Simulation summary

Be on Ga's site next to Mg on Ga's site in beta-Ga2O3 (space group C2/m) (in its lowest form at each charge) was studied in HSE (remark: not checked against measurements), where its relaxation volume ΔV_rel of the -1 charge state, Fermi energy at the valence band edge equals -3.0 Å³ and its charge-state -1 relaxation volume, Fermi level pinned to the conduction band edge equals -10.4 Å³.
An In-on-Ga substitution next to a N monovacancy (In_{Ga}–V_{N}) in gallium nitride (GaN) (charge +2, spin 1/2, about Cs symmetry, nucleus: Ga with 4 N at 1.92 to 1.99 Å, 6.33 Å from the atom with the most spin, mean of 2 alike) was studied in HSE (remark: rough, as it's sensitive to the k-mesh; the isotropic part lacks core polarization), where its principal value of A(⁶⁹Ga) closest to zero equals 13.7 MHz, its ⁶⁹Ga A-tensor eigenvalue of intermediate magnitude equals 14.0 MHz and its largest-magnitude principal value of the ⁶⁹Ga hyperfine tensor equals 16.7 MHz.
Within r2SCAN+rVV10, tetragonal P42/nmc HfO₂ co-doped with Al on 3.12% of cation sites and H on 1.56% of anion sites (stress-free, one quasi-random Hf31AlO63H cell) (remark: not checked against measurements; the tetragonal cell is distorted, and is tetragonal only on average) is found to have a ⟨ε_∞⟩ of 4.67.
The band of the bend of OH bonded to Si (mixed with the Si-O stretch of OH bonded to Si; motion of the slab's own bonds; 4 modes per cell) at the reacting site before the step O-H* + MoOCl4 → O-MoOCl3* + HCl on α-cristobalite SiO₂(101) surface with 4.9 single silanol groups per nm² (1.6 nm² cell) was studied in rev-vdW-DF2 (remark: not checked against measurements), where its infrared intensity I_⊥ (per cell, field perpendicular to the surface plane) equals 44 km/mol.
A free-standing (010) nanofilm (thickness 0.8 nm) of Ru₂Si (space group Pnma) (4 atomic layers, 300 K, current along [001]) was studied in PBEsol on rescaled r2SCAN geometries (remark: not checked against measurements), where its ballistic conductance per unit width G/W equals 3.13 G₀/nm, its ballistic conductance per unit cross-sectional area equals 0.304 ×10¹⁵ S/m², its ballistic G/A as a fraction of the bulk value equals 0.555 and its conductivity normalised by its bulk value at the same constant τ equals 0.382.
Within CCSD(T) with measured sublimation enthalpies and rev-vdW-DF2's formation energy of the solid, the reaction 5 MoCl5(g) + 3 SiCl4(g) + 37/2 H2(g) → Mo5Si3(s) + 37 HCl(g) is found to have a 298 K reaction enthalpy of 0.46 eV.
A Si-on-Ga substitution next to a Ga monovacancy (Si_{Ga}–V_{Ga}) in gallium phosphide (GaP) (charge -2, Cs symmetry, local vibrational mode: the highest of 4, mainly a stretch of P-Si) was studied in r²SCAN, where its ω_harm equals 475 cm⁻¹, its vibrational wavenumber in the harmonic approximation using a cell with 64 sites and a single k point equals 483 cm⁻¹ and its harmonic wavenumber for ²⁸Si → ³⁰Si isotopic substitution at the Si atom of the defect equals 466 cm⁻¹.
Within HSE06 on r2SCAN geometries, MgZnO₂ (Pmc21) with Si replacing 6.25% of the Zn atoms, i.e. 1.3×10²¹ Si atoms per cm³ (ordered alloy, periodic array of neutral dopants, at the undoped r2SCAN lattice, no spin-orbit coupling) (remark: this method missed its lab check) is found to have a calculated E_g(doped) − E_g(undoped), taken between host-like band edges of -0.356 eV.